Computed values

r2SCAN on HSE06 geometries run on orthorhombic HfO2 [Pca21], magnesium atom occupying a hafnium lattice site, charge -1, spin 1/2, about C1 symmetry, nucleus: Hf with 7 O at 2.02 to 2.24 Å, 2.24 Å from the atom with the most spin (remark: this charge is never the stable one; the electron may be partly the host's own) finished: net spin on the atom (in its Voronoi cell) = -0.010 electrons